Simulation summary

Cl substituting for Co at the coincidence interface of CoAl(110) with Si-terminated 3C-SiC(111), one solute atom per 0.90 nm², matched at 8:11 surface cells, rotated by 12.4°, SiC strained by 3.1% and -3.3%
functional: GGA-PBEsol
remark: not checked against measurements; an idealized interface, with no sites tried inside the SiC; the host has moments that may be an artifact; the interface was relaxed in a higher electronic state; the solute relaxes over 1 Å off that site
impurity segregation energy at the most favourable site with respect to a substitutional lattice site in bulk CoAl (negative = exothermic): -2.95 eV